Simulation summary

## WRh (P4/mmm)
r2SCAN results
formation energy: -0.16 eV/atom

## HgW7TeSe (#129)
r2SCAN+rVV10 results
formation energy: 0.09 eV/atom

## silver copper oxide (AgCu2O4) (#12)
r2SCAN results
formation energy: -0.45 eV/atom

## magnesium platinum telluride (MgPtTe) (#216)
r2SCAN results
formation energy: -0.73 eV/atom

## scandium zirconium tantalum carbide (ScZrTa2C4) (#10)
r2SCAN results
formation energy: -0.88 eV/atom

## Lu4Sr2Si9CN16 (#8)
r2SCAN results
formation energy: -1.44 eV/atom

## Ga5O6 (C2/m), no spin
r2SCAN results
formation energy: -1.80 eV/atom

## cesium bismuth hafnium oxide (Cs5BiHfO3) (#36)
r2SCAN+rVV10 results
formation energy: -1.75 eV/atom

## ZrHfO2S2 (#51)
HSE06 results
formation energy: -2.66 eV/atom

## Y2Si2O7 (#12)
r2SCAN+rVV10 results
formation energy: -3.49 eV/atom

## K4Mg25 (I-43m)
r2SCAN results
formation energy: 0.16 eV/atom

## silver platinum oxide (AgPtO3) (#148)
r2SCAN results
formation energy: -0.40 eV/atom

## fluorite-type MgF2 (#225)
r2SCAN results
formation energy: -3.68 eV/atom
observed: MgF2 (P42/mnm): formation enthalpy = -263.5 kcal/mol (single crystal, 298 K)

## C3H6B5P5O20 (#4)
HSEsol results
formation energy: -1.95 eV/atom

## Nb4Re (I4/m)
r2SCAN results
formation energy: -0.18 eV/atom

## YAu4In5Sn2 intermetallic (#111)
PBEsol results
formation energy: -0.35 eV/atom

## iron boride (Fe2B3) (#194)
r2SCAN results
formation energy: -0.05 eV/atom

## iron aluminum boride (Fe5AlB4) (#47)
r2SCAN results
formation energy: -0.27 eV/atom

## Ag3LiGe2O6 (#193)
r2SCAN results
formation energy: -1.34 eV/atom

## potassium tantalum oxide (K3TaO4) (#31)
r2SCAN results
formation energy: -2.44 eV/atom

## SrLaGa3O7 (Cmm2)
r2SCAN results
formation energy: -2.68 eV/atom

## Cd6Si2As5I5 (#5)
r2SCAN+rVV10 results
formation energy: -0.39 eV/atom

## magnesium cadmium zinc selenide (MgCdZn2Se4) (#121)
r2SCAN+rVV10 results
formation energy: -0.94 eV/atom

## CdBaSiTe4 (#23)
r2SCAN+rVV10 results
formation energy: -0.81 eV/atom